a-SiO2 with OH coverage of 4.1 nm⁻², surface O atom (bonded to Si, and to Sb of the adsorbate; 0.4 Å below the adsorbate-free surface's top heavy atom; one of 2 alike) beside the adsorbed product of the step O-H* + O-SbCl2* → (O)2SbCl* + HCl (earlier: SbCl3 binds at O-H and loses Cl as HCl), coverage 0.69 per nm²
functional: r2SCAN+rVV10
remark: one small patch, and a learned potential made the glass; the surface is metastable, as it has a lower form; the product may have lower forms
O–Si bond length: 1.61 Å
length of the O-Sb bond to the adsorbed species: 1.95 Å

(0001) surface of β-Si3N4 with OH and NH coverages of 6.0 and 6.0 nm⁻², surface O atom (bonded to Si, and to Al of the adsorbate; accepting an H bond from N; 0.1 Å below the adsorbate-free surface's top heavy atom) beside intact adsorbed AlMe2Cl, coverage 0.67 per nm²
functional: r2SCAN+rVV10
remark: the surface is metastable, as it has a lower form; a bond of the surface opens
O–Si bond length: 1.60 Å
length of the O-Al bond to the adsorbed species: 1.82 Å
r(H···A) as hydrogen-bond acceptor from N–H: 1.63 Å

α-Ge, O–Si complex (O_{i}–Si_{Ge}), at the measured lattice, charge 0, Cs symmetry
functional: GGA-PBEsol
d(O–Si) at the defect (64-atom host supercell, 1 k-point): 1.625 Å